diamond(100)-(2×1), with one H on each dimer atom, after replacing 7.9 H per nm² by Br, reaction H(surface) + HBr(g) → Br(surface) + H2(g), 1.01 nm² cell by rev-vdW-DF2//r²SCAN+rVV10 (remark: r2SCAN+rVV10 missed its lab check on metals) -> mean reaction energy (from zero up to this coverage) 0.73 eV, mean reaction energy (from 4.0 per nm² up to this coverage) 0.96 eV
4H-SiC(000-1), with one H on each top C atom, after adsorbing 6.1 O per nm², reaction 1/2 O2(g) → O(surface), 0.98 nm² cell by r²SCAN+rVV10 (remark: this method missed its lab check on metals; a rebuilt layer, which a real surface needn't reach; on the hexagonally stacked one of this polytype's two terraces; this coverage is unstable against its neighbours, or a lower structure was missed) -> mean reaction energy (from zero up to this coverage) -2.39 eV, mean reaction energy (from 2.0 per nm² up to this coverage) -2.52 eV
initially bare Si(100), with buckled dimers (p(2×2)), after adsorbing 1.7 N per nm², reaction N(g) → N(surface), 1.18 nm² cell by rev-vdW-DF2//r²SCAN+rVV10 (remark: r2SCAN+rVV10 missed its lab check on metals; a rebuilt layer, which a real surface needn't reach) -> mean reaction energy (from zero up to this coverage) -6.31 eV
initially bare GaN(10-10), after replacing 2 N by 3 O at 1.0 places per nm², reaction 2 N(surface) + 3 H2O(g) → 3 O(surface) + 2 NH3(g), 0.99 nm² cell by r²SCAN+rVV10 (remark: not checked against measurements) -> mean reaction energy (from zero up to this coverage) -3.16 eV
monolayer Cl-terminated Ge(111) (one Cl per top Ge atom) after uptake of a further 4.8 Cl atoms per nm², reaction HCl(g) → Cl(surface) + 1/2 H2(g), 1.25 nm² cell by rev-vdW-DF2//r²SCAN+rVV10 (remark: r2SCAN+rVV10 missed its lab check on metals; a rebuilt layer, which a real surface needn't reach) -> mean reaction energy (from zero up to this coverage) -0.11 eV
initially bare rutile SnO2(110), after replacing 0.8 O per nm² by 2 F each, reaction O(surface) + 2 HF(g) → 2 F(surface) + H2O(g), 1.29 nm² cell by HSE06//r²SCAN+rVV10 (remark: not checked against measurements; sensitive to the slab's thickness) -> mean reaction energy (from zero up to this coverage) -1.90 eV
Nb(110) slab, initially bare, with Br surface coverage of 4.3 atoms per square nanometre, reaction Br(g) → Br(surface), 0.92 nm² cell by rev-vdW-DF2//r²SCAN+rVV10 (remark: r2SCAN+rVV10 missed its lab check) -> mean reaction energy (from zero up to this coverage) -4.40 eV
Rh(111) slab, initially bare, with S surface coverage of 12.1 atoms per square nanometre, reaction S(g) → S(surface), 0.75 nm² cell by r²SCAN+rVV10 (remark: this method missed its lab check; a rebuilt layer, which a real surface needn't reach; r2SCAN+rVV10's magnetism here may be an artefact) -> mean reaction energy (from zero up to this coverage) -4.67 eV
Pd(111) slab, initially bare, with F surface coverage of 15.3 atoms per square nanometre, reaction 1/2 F2(g) → F(surface), 0.79 nm² cell by rev-vdW-DF2//r²SCAN+rVV10 (remark: r2SCAN+rVV10 missed its lab check; a rebuilt layer, which a real surface needn't reach; its electronic state is in doubt; r2SCAN+rVV10's magnetism here may be an artefact) -> mean reaction energy (from zero up to this coverage) -1.95 eV, mean reaction energy (from 11.5 per nm² up to this coverage) -1.89 eV
initially bare Au(100), after adsorbing 8.9 Cl per nm², reaction 1/2 Cl2(g) → Cl(surface), 1.34 nm² cell by rev-vdW-DF2//r²SCAN+rVV10 (remark: r2SCAN+rVV10 missed its lab check; a rebuilt layer, which a real surface needn't reach) -> mean reaction energy (from zero up to this coverage) -0.96 eV, mean reaction energy (from 5.9 per nm² up to this coverage) -0.41 eV
HCl/hydroxylated m-ZrO<sub>2</sub>(-111), θ(HCl) = 3.0 nm⁻², bridging OH before adsorption 4.5 nm⁻², reaction HCl(g) → HCl(surface, split or whole), 1.33 nm² cell by HSE06//r²SCAN+rVV10 (remark: not checked against measurements; a rebuilt layer, which a real surface needn't reach) -> mean reaction energy (from zero up to this coverage) -1.56 eV, mean reaction energy (from 1.5 per nm² up to this coverage) -1.48 eV